DFT results

compound, space group, case, functional, VBM depth below vacuum [eV]
Ag₄AsPS₆ (010) surface, "Cm, #8", -, r2SCAN meta-GGA, 5.7
SrAl2Te4, I422, (100) surface, r2SCAN+rVV10, 5.8
Al₂Si₂O₇ (110) surface, "C2/m, #12", -, r2SCAN meta-GGA, 8.2
MgGeN₂ (110) surface, "I4̄2d, #122", -, r2SCAN+rVV10, 5.6
SrCaSn₂O₆ (100) surface, "Pmc2₁, #26", -, r2SCAN meta-GGA, 4.5
antifluorite Mg2Ge, Fm-3m, (111) surface, r2SCAN meta-GGA, 3.3
IrPtP₄ (100) surface, "Pbca, #61", -, r2SCAN meta-GGA, 5.6
Zn₂Ge₃O₈ (100) surface, "P4₃32, #212", -, r2SCAN meta-GGA, 6.8